{"compound": "Hf2ZrS3Se3", "space_group": "R3", "method": "rev-vdW-DF2", "conduction-band effective mass [m₀]": 0.53}
{"compound": "ZnTe", "space_group": "R-3m", "method": "rVV10", "conduction-band effective mass [m₀]": 0.11, "measured": "ZnTe (F-43m): electron mass = 0.12 m_e (weighted average over directions)"}
{"compound": "Hf2Zr3S7Se3", "space_group": "Cm", "method": "r²SCAN+D3(BJ)", "remark": "doubtful", "conduction-band effective mass [m₀]": 0.63}
{"compound": "Y2CI2", "space_group": "R-3m", "system": "2D sheet, 1L nanosheet", "method": "vdW-DF2", "conduction-band effective mass [m₀]": 0.34}
{"compound": "Hf2SnS6", "space_group": "P-31m", "system": "2D sheet, 3 layers thick", "method": "HSE06+D3", "conduction-band effective mass [m₀]": 0.36}
{"compound": "MgZrIrIn", "space_group": "F-43m", "method": "SCAN+rVV10", "conduction-band effective mass [m₀]": 1.05}
{"compound": "TlIn4I5", "space_group": "Immm", "method": "r²SCAN", "remark": "doubtful", "conduction-band effective mass [m₀]": 0.29}
{"compound": "Sr2SnO4", "space_group": "Cmce", "method": "LDA", "conduction-band effective mass [m₀]": 0.40}
{"compound": "YAgS2", "space_group": "C2", "method": "LDA", "conduction-band effective mass [m₀]": 0.50}
{"compound": "MgTi3O6", "space_group": "R-3", "method": "r²SCAN+rVV10", "remark": "doubtful: the gap is so narrow that the bands may be inverted", "conduction-band effective mass [m₀]": 1.44}
{"compound": "Sc2AlN3", "space_group": "I4/mmm", "method": "mTASK", "conduction-band effective mass [m₀]": 0.28}
{"compound": "Ba2AuO2Br", "space_group": "R-3m", "method": "r²SCAN+D4", "conduction-band effective mass [m₀]": 0.64}
{"compound": "GaS", "space_group": "C2/m", "method": "rev-vdW-DF2", "conduction-band effective mass [m₀]": 0.27}
{"compound": "Pd2TeSeO6", "space_group": "Cm", "method": "r²SCAN+rVV10", "conduction-band effective mass [m₀]": 1.02}
{"compound": "TeAsI", "space_group": "P21/m", "method": "r²SCAN+rVV10+SOC", "conduction-band effective mass [m₀]": 0.26}
{"compound": "ordered In0.25Ga0.75S", "space_group": "Cm", "method": "r²SCAN+D3(BJ)", "conduction-band effective mass [m₀]": 0.21}